Within ωB97X-D3(BJ), the product complex of the gas-phase reaction CoCp(CO)2 + SiF(OSiH3)3 → CoF(CO)2 + Si(OSiH3)3(cyclo[CHCHCHCHCH]) (singlet; second reactant: a molecular model of a fluoride; surface modeled: silica) is found to have a Co-C distance (bond that the reaction breaks) of 2.11 Å, a Co-C Mayer bond order (bond that the reaction breaks) of 1.11, a Si-F distance (bond that the reaction breaks) of 2.54 Å, a Si-F Mayer bond order (bond that the reaction breaks) of 0.08, a Co-F distance (bond that the reaction forms) of 1.87 Å and a Co-F Mayer bond order (bond that the reaction forms) of 0.49.

Within ωB97X-D3(BJ), gaseous Co(CO)(NO)(PMe3) (name: carbonyl(nitrosyl)(trimethylphosphine)cobalt) is found to have a Co-C distance (center to ligand) of 1.806 Å, a Co-N distance of 1.713 Å, a Co-P distance of 2.245 Å, a C-Co-N angle of 126 degrees, a C-Co-P angle of 106 degrees and a N-Co-P angle of 119 degrees.